First-principles data

r²SCANh gives CuO2Pr in R-3m an E_f of -2.4 eV atom⁻¹. Meep, on r²SCAN+D4 with the gap of HSE06 predicts that Ag2Li4PoTe2 in P-3m1 has a wire-grid polarisation extinction ratio for 248 nm light of 44.8 dB and a transmittance of the wire-grid polariser at a wavelength of 248 nm of 36 %. r²SCAN+U gives Sc3MoO6 in R-3 a shear modulus of 75 GPa and an elastic modulus (E) of 197 GPa. r²SCAN+rVV10 predicts that orthorhombic ruthenium ditelluride has an E_f of -0.4 eV atom⁻¹. As measured, RuTe2 (pyrite type, Pa-3) has a formation enthalpy of -179 kJ/mol (298 K).